{"compound": "cubic Ge7C", "space_group": "P-43m", "method": "DFT (LDA)", "formation energy [eV per atom]": 0.31}
{"compound": "C6H28N6S6Si2", "space_group": "P-1", "method": "PBEsol+D3", "remark": "doubtful: it includes the strain energy of another functional's geometry", "formation energy [eV per atom]": -0.40}
{"compound": "tetragonal Ac2HfN2Se2", "space_group": "I4/mmm", "method": "revTPSS", "formation energy [eV per atom]": -1.91}
{"compound": "Ga5AlAs2Sb4", "space_group": "C2", "method": "DFT-PBEsol", "formation energy [eV per atom]": -0.18}
{"compound": "monoclinic TiPtS2Te2", "space_group": "P2/m", "method": "vdW-DF-cx", "formation energy [eV per atom]": -0.76}
{"compound": "cubic Rb2AgRhF6", "space_group": "Fm-3m", "method": "DFT-PBEsol", "formation energy [eV per atom]": -2.00}
{"compound": "tetragonal CsAuC2", "space_group": "P42/mmc", "method": "DFT-PBEsol", "formation energy [eV per atom]": 0.27}
{"compound": "monoclinic Ba2AgAl2O6", "space_group": "C2/m", "method": "DFT-r2SCAN", "formation energy [eV per atom]": -2.62}
{"compound": "Sr2AsF", "space_group": "R-3m", "method": "DFT-HSE06", "formation energy [eV per atom]": -2.10}
{"compound": "orthorhombic TaCo", "space_group": "Immm", "method": "DFT (LDA)", "remark": "doubtful: it includes the strain energy of another functional's geometry", "formation energy [eV per atom]": -0.23}
{"compound": "UBi2O6", "space_group": "P-3m1", "method": "DFT-HSE06", "remark": "doubtful: it includes the strain energy of another functional's geometry", "formation energy [eV per atom]": -2.09}
{"compound": "triclinic Cu2CdGeSe2Te2", "space_group": "P1", "system": "P1 order with 50% unlike pairs", "method": "AM05", "remark": "doubtful: it includes the strain energy of another functional's geometry", "formation energy [eV per atom]": -0.08}